Simulation summary

SevenNet-0 (machine-learned potential) predicts that trigonal BAl2N2As [P3m1, No. 156] has a volume per atom of 12.0 A^3/atom.

HSE06+D3 gives triclinic C6H6In2F2O4 [P-1, No. 2] (pressure: 1 GPa) a volume per atom of 10.5 A^3/atom.